{"compound": "Pt2GeSi", "space_group": "P4/mmm", "system": "on the lattice of Ru2GeSi", "method": "DFT (LDA)", "remark": "doubtful", "Fermi velocity averaged over the Fermi surface [10⁵ m/s]": 9.527}
{"compound": "InCo₂Zr₂", "space_group": "P4/mbm, No. 127", "method": "DFT-PBEsol", "density of states within about 0.2 eV of the Fermi energy [states/eV per atom]": 0.930}
{"compound": "MgCd2HgTe4", "space_group": "Cm", "method": "HSE06+D3(BJ)", "calculated bandgap energy [eV]": 1.52}
{"compound": "GeSi2O6", "space_group": "C2", "system": "-2% uniaxial strain along [100]", "method": "PBE0@PBE", "calculated minimum direct band gap [eV]": 7.304}
{"compound": "Ti2CuNiAl8", "space_group": "P4/mmm", "method": "DFT (r2SCAN)", "remark": "doubtful", "mean atomic volume [Å³ per atom]": 18.2}
{"compound": "InGaN2", "space_group": "P3m1", "system": "-2% uniaxial strain along [11-20]", "method": "DFT-PBEsol", "a [Å]": 3.355, "lattice parameter c [Å]": 5.521, "density [g/cm3]": 6.649, "average nearest-neighbour interatomic distance [Å]": 1.986, "minimum first-shell distance around In [Å]": 2.097, "longest center-to-vertex distance in the In coordination polyhedron [Å]": 2.168}
{"compound": "Pb₂SSe", "system": "atomically thin sheet, +1% uniaxial strain along a shortest lattice vector", "method": "HSEsol", "remark": "doubtful", "ionisation energy [eV]": 4.71}
{"compound": "Ge₂SSe", "system": "atomically thin sheet, +1% uniaxial strain along a shortest lattice vector", "method": "DFT-PBEsol", "calculated minimum direct band gap [eV]": 1.033}
{"compound": "Ta3VO10", "space_group": "Amm2", "system": "-0.8% biaxial strain in the (001) plane", "method": "DFT (r2SCAN)", "calculated minimum direct band gap [eV]": 2.456}
{"compound": "layered alpha-lithium metaaluminate", "system": "-0.75% biaxial strain in the (0001) plane", "method": "PBEsol+D3(BJ)", "E_strain [meV per atom]": 1.569, "avg. in-plane stress (+ = tension) [GPa]": -3.938}
{"compound": "PdPt₂", "space_group": "P3̄m1, No. 164", "method": "DFT-PBEsol", "mean atomic volume [Å³ per atom]": 14.9}
{"compound": "Cu₂AgCo", "space_group": "P2/m, No. 10", "method": "PET-OMat-S (machine-learned potential)", "G_VRH [GPa]": 47.25, "modulus of elasticity (Hill average) [GPa]": 126.5, "Hill-averaged Poisson ratio": 0.339, "longitudinal wave velocity of the polycrystalline aggregate [km s⁻¹]": 4.574, "polycrystalline transverse sound velocity [km s⁻¹]": 2.258, "Debye temperature (elastic) [K]": 319.6}
{"compound": "ZnMg₃O₄", "space_group": "R3̄m, No. 166", "system": "+0.5% uniaxial strain along [11-20]", "method": "rigid-ion Morse (force field)", "remark": "without LO-TO splitting", "top zone-centre optical mode [cm-1]": 715}
{"compound": "fcc Ca", "space_group": "Fm-3m", "system": "at 1 GPa", "method": "DFT-PBEsol", "density of states within about 0.2 eV of the Fermi energy [states/eV per atom]": 1.249, "Fermi velocity averaged over the Fermi surface [10⁵ m/s]": 3.450, "direction-averaged Drude plasma frequency [eV]": 3.822, "(ρλ)_avg over directions [10⁻¹⁶ Ω m²]": 12.17}
{"compound": "ZrAl3-type Pd3In", "space_group": "I4/mmm", "system": "started as I4/mmm (form 1)", "method": "DFT-PBE", "calculated bandgap energy [eV]": 0.00}
{"compound": "GaInSe₂", "space_group": "P6₃mc, No. 186", "system": "-0.5% biaxial strain in the (0001) plane", "method": "PBE+D3(BJ)", "lowest ω_opt(Γ) (< 0 if imaginary) [cm-1]": 18.10}
{"compound": "HGaO₂", "space_group": "Pnma, No. 62", "system": "on the lattice of HScO2", "lab value": "HGaO2 (α, Pnma): optical gap 5.27 eV (direct allowed transition, sol-gel dip-coated film on quartz, UV-VIS absorption)", "method": "hybrid DFT (HSE06)", "calculated minimum direct band gap [eV]": 3.460}
{"compound": "silicon dioxide", "space_group": "Cc, No. 9", "system": "at 2 GPa", "method": "PBE+D3(BJ)", "remark": "doubtful", "reciprocal of the direction-averaged inverse hole effective mass [m_0]": 2.710}
{"compound": "In₂Ir", "space_group": "Fddd, No. 70", "system": "+1.6% biaxial strain in the (010) plane, other dimensions held", "method": "DFT-PBE", "density of states within about 0.4 eV of the Fermi energy [states/eV per atom]": 0.561, "E_strain [meV per atom]": 7.817, "avg. in-plane stress (+ = tension) [GPa]": 3.679}
{"compound": "cesium hexabromoselenate(IV)", "space_group": "Fm3̄m, No. 225", "system": "+1% biaxial strain in the (001) plane, other dimensions held", "method": "DFT-PBE", "calculated bandgap energy [eV]": 1.53}
{"compound": "Mn₉Sr₄O₁₇", "space_group": "C2, No. 5", "method": "PBE+U", "magnetic moment [μB/atom]": 1.23}
{"compound": "Al₂Ga₃In₃N₈", "space_group": "Cm, No. 8", "method": "DFT (r2SCAN)", "calculated bandgap energy [eV]": 1.11}
{"compound": "zinc germanium dinitride", "space_group": "P6̄m2, No. 187", "system": "on the lattice of ZnSiN2", "method": "vdW-DF-cx", "density of states within about 0.2 eV of the Fermi energy [states/eV per atom]": 0.281, "Fermi velocity averaged over the Fermi surface [10⁵ m/s]": 4.194}
{"compound": "Hf₂SiN₄", "space_group": "I4̄2d, No. 122", "system": "-1.2% biaxial strain in the (001) plane", "method": "DFT-PBE", "a [Å]": 7.172, "lattice parameter c [Å]": 6.670, "density [g/cm3]": 8.539, "average nearest-neighbour interatomic distance [Å]": 1.840, "minimum first-shell distance around Si [Å]": 1.749, "longest center-to-vertex distance in the Si coordination polyhedron [Å]": 1.749}